First-principles data

Crystal, Method, Remark, Lowest-barrier direction's hop activation energy [eV]
one Ru adatom on the Mo(110) surface biaxially compressed by 3%, GGA-PBEsol, not checked against measurements, 0.781